Computed values

Crystal & Symmetry & Method & Result \\
\hline
Pt$_3$CrSr$_2$As$_4$ & P$\bar{4}$m2 & DFT-r2SCAN & occupation n_3d per Cr atom 5.0; Cr 3d-band center vs. E$_F$ (occupied states) -1.88 eV; occupation n_5d per Pt atom 9.0; Pt 5d-band center vs. E$_F$ (occupied states) -3.73 eV; occupation n_4s per As atom 1.7; As 4s-band center vs. E$_F$ (occupied states) -11.53 eV \\
Ga$_9$Pd$_2$Yb$_3$ & Immm & DFT-r2SCAN & occupation n_4s per Ga atom 0.9; Ga 4s-band center vs. E$_F$ (occupied states) -6.91 eV; occupation n_4p per Ga atom 2.1; Ga 4p-band center vs. E$_F$ (occupied states) -3.37 eV \\
PtPd$_6$Cr$_2$ & Fmmm & DFT-r2SCAN & occupation n_3d per Cr atom 4.8; Cr 3d-band center vs. E$_F$ (occupied states) -1.90 eV; occupation n_4d per Pd atom 9.3; Pd 4d-band center vs. E$_F$ (occupied states) -2.86 eV; occupation n_5d per Pt atom 9.0; Pt 5d-band center vs. E$_F$ (occupied states) -3.28 eV \\
NiCuP$_2$O$_7$ & C2 & r2SCAN+U & occupation n_2p per O atom 5.1; oxygen 2p band centre (filled states only, valence band top at zero) -3.39 eV \\
CaAg2 & Imma & DFT-r2SCAN & occupation n_4d per Ag atom 9.9; Ag 4d-band center vs. E$_F$ (occupied states) -4.99 eV \\
YSO & Pnma & DFT-r2SCAN & occupation n_4d per Y atom 1.1; yttrium 4d band centre (filled states only, valence band top at zero) -3.02 eV; occupation n_3p per Si atom 0.9; silicon 3p band centre (filled states only, valence band top at zero) -4.73 eV; occupation n_2p per O atom 5.0; oxygen 2p band centre (filled states only, valence band top at zero) -2.62 eV \\
UPaK$_2$S$_6$ & P4/mmm & r2SCAN+rVV10 & occupation n_5f per U atom 2.9; uranium 5f band centre (filled states only, valence band top at zero) -1.08 eV; occupation n_3p per S atom 4.5; sulfur 3p band centre (filled states only, valence band top at zero) -2.07 eV \\
Al$_5$PtRhLa & Imm2 & DFT-r2SCAN & occupation n_5d per Pt atom 9.0; Pt 5d-band center vs. E$_F$ (occupied states) -4.50 eV; occupation n_3p per Al atom 2.1; Al 3p-band center vs. E$_F$ (occupied states) -3.50 eV \\
Zn$_4$PdY$_5$ & P4/mmm & DFT-r2SCAN & occupation n_4d per Y atom 2.4; Y 4d-band center vs. E$_F$ (occupied states) -1.84 eV; occupation n_4d per Pd atom 9.3; Pd 4d-band center vs. E$_F$ (occupied states) -3.36 eV; occupation n_3d per Zn atom 9.9; Zn 3d-band center vs. E$_F$ (occupied states) -7.21 eV \\
AcCo4O8 & C2/m & r2SCAN+U & occupation n_2p per O atom 4.9; oxygen 2p band centre (filled states only, valence band top at zero) -3.35 eV \\
BaHfP$_2$O$_8$ & P$\bar{3}$ & DFT-r2SCAN & occupation n_2p per O atom 5.1; oxygen 2p band centre (filled states only, valence band top at zero) -2.54 eV \\
Co$_{11}$Sm$_3$B$_4$ & P6/mmm & DFT-r2SCAN & occupation n_5d per Sm atom 2.4; Sm 5d-band center vs. E$_F$ (occupied states) -2.87 eV; occupation n_3d per Co atom 7.8; Co 3d-band center vs. E$_F$ (occupied states) -2.41 eV; occupation n_2p per B atom 2.6; B 2p-band center vs. E$_F$ (occupied states) -3.96 eV \\
CuMnZr$_4$ & P4/mcc & DFT-r2SCAN & occupation n_4d per Zr atom 3.2; Zr 4d-band center vs. E$_F$ (occupied states) -1.36 eV; occupation n_3d per Mn atom 5.7; Mn 3d-band center vs. E$_F$ (occupied states) -2.56 eV; occupation n_3d per Cu atom 9.6; Cu 3d-band center vs. E$_F$ (occupied states) -3.59 eV \\
MnBeSi$_2$O$_6$ & C2/c & r2SCAN+U & occupation n_3d per Mn atom 5.2; manganese 3d band centre (filled states only, valence band top at zero) -2.29 eV; occupation n_3p per Si atom 0.9; silicon 3p band centre (filled states only, valence band top at zero) -5.87 eV; occupation n_2p per O atom 5.2; oxygen 2p band centre (filled states only, valence band top at zero) -4.12 eV \\
In$_8$RhHo$_2$ & P4/mmm & DFT-r2SCAN & occupation n_5d per Ho atom 2.4; Ho 5d-band center vs. E$_F$ (occupied states) -2.42 eV; occupation n_4d per Rh atom 8.5; Rh 4d-band center vs. E$_F$ (occupied states) -2.59 eV; occupation n_5s per In atom 1.1; In 5s-band center vs. E$_F$ (occupied states) -5.85 eV \\
IrHgAg$_2$F$_8$ & P2/m & DFT-r2SCAN & occupation n_4d per Ag atom 9.9; silver 4d band centre (filled states only, valence band top at zero) -1.28 eV; occupation n_5d per Hg atom 9.8; mercury 5d band centre (filled states only, valence band top at zero) -5.88 eV; occupation n_5d per Ir atom 6.5; iridium 5d band centre (filled states only, valence band top at zero) -3.47 eV \\